Simulation summary

When WMo2ReS8 [P3m1] (+2% biaxial strain in the (0001) plane, other dimensions held) is calculated with PBE+D3(BJ) (remark: doubtful: the average over energy may be far from the value at the Fermi level itself, and can even change the other way), the electronic density of states near the Fermi level (within about 0.4 eV) is 0.260 states/eV per atom.
We ran PBE on K₃SbBi₂O₉ [P4/mmm] (remark: doubtful) and found that its electronic density of states near the Fermi level (within about 0.4 eV) is 0.220 states/eV per atom.
When CoZnSe₂ [Cm] is calculated with LDA, the electronic density of states near the Fermi level (within about 0.4 eV) is 0.806 states/eV per atom and the largest local spin magnetic moment μ_spin is 1.615 μ_B.
When ZrNb₅N₆ [R32] (under biaxial strain of +4.5% in the (101̄0) plane, other dimensions fixed) is calculated with PBEsol (remark: doubtful: the average over energy may be far from the value at the Fermi level itself, and can even change the other way), the electronic density of states near the Fermi level (within about 0.4 eV) is 0.307 states/eV per atom.